Formula & Theory & Remark & Result \\
\hline
cubic ScAl3(111) grown on rhombohedral SrSn2As2(0001) & r2SCAN+rVV10 & - & work of separation 0.898 J m⁻²; minimum atom–atom distance between film and substrate 2.80 Å; Φ(ScAl3) − Φ(SrSn2As2) 0.637 eV \\
Pmmn Ag3Sn(100) on R-3m CaCN2(01-12) & r2SCAN+rVV10 & this method failed a lab check: work of separation & work of separation 0.615 J m⁻² \\
rhombohedral CdCN2(01-12) grown on cubic CdS(110) & r2SCAN+rVV10 & - & work of separation 0.459 J m⁻²; minimum atom–atom distance between film and substrate 2.36 Å; interface dipole potential step ΔV -0.258 eV \\
orthorhombic Si2CN4(100) grown on cubic HfO2(110) & r2SCAN+rVV10 & - & work of separation 1.97 J m⁻²; minimum atom–atom distance between film and substrate 1.63 Å; interface dipole potential step ΔV 2.00 eV \\